First-principles data

[r2SCAN] Al2B2Fe3 (space group Cmmm, no. 65): DOS near EF (about ±0.2 eV) = 0.429 states/eV per atom, spin polarization around the Fermi energy = 61.17 %, max. atomic spin moment ms = 1.385 Bohr magnetons
[r²SCAN+D3(BJ)-ATM] perovskite LaO3Y: theoretical Eg = 4.99 eV